Calculated properties

LiYS2 in #141, (110) surface, 9.5 Å film | EV93 | theoretical minimum direct band gap: 2.026 eV
Al4N2PAs in #156, carbon on the arsenic site (C_{As}), 1 in 4 | LDA (remark: doubtful: it includes the strain energy of another functional's geometry) | energy of substitution: -0.56 eV
Ta4AuSiC2 in #187 | PBEsol | lowest Γ-point phonon frequency excluding acoustic modes (imaginary reported as negative): 65.15 cm^-1
ZrAg2In in #225, (110) surface, 7.1 Å film | HSE06 (remark: doubtful: it includes the strain energy of another functional's geometry) | surface energy: 1.25 J/m2
TiMo2Si5Ge in C2 | r2SCAN | cell volume per atom: 13.8 A^3/atom
ordered ZnS0.8Te0.2 in #82, (100) surface, 13.0 Å film | r2SCAN+D3(BJ) | theoretical electronic band gap: 2.09 eV
TiSnSi2O8 in #47 | MACE-MPA-0 (machine-learned potential) | θD from the mean sound velocity: 769.7 K
Nb7C3N4 in P-6m2, P substituting for N (site 2 of 2), 8.33% P | r2SCAN+rVV10 | average DOS within approximately ±0.4 eV of the Fermi level: 0.460 states/eV per atom
Ca2RuH6 in #225, (111) surface, 16.4 Å film | LDA | ionization potential: 4.25 eV
LaIr2CoAl4 in #166, iron on the iridium site (Fe_{Ir}), 1 in 8 | PBEsol | energy of substitution: 1.72 eV
CsIF6 in #148, (11-20) surface, 12.2 Å film | HSE06 | ionization potential: 8.22 eV
TiIrCoAl in P4mm | PBEsol | theoretical electronic band gap: 0.00 eV
Ti5Ru4Al in #123, (110) surface, 4.3 Å film | PET-MAD-S 1.6 (machine-learned potential) | surface energy: 2.28 J/m2
BaO6Cl2 in #43, (010) surface, 10.0 Å film | PBEsol | surface energy: 0.18 J/m2
Cr4CuTe8 in #216 | PBEsol | net magnetic moment μ: 0.78 μB per atom
GdTe3 in Cmcm, sheet, 2 layers | r2SCAN+D3(BJ) | maximum spin magnetic moment on a single atom: 6.791 μB